DFT results

When O3-type sodium ferrite (transition: Néel) is calculated with HSE06 fit to orders, Monte Carlo, the T_N from exchange constants fitted to HSE06 energies of spin configurations is 62 K. In the lab, NaFeO2 (R-3m) shows a Néel temperature of 11 K (α, onset of incommensurate spin-density-wave order; further transitions at lower temperature).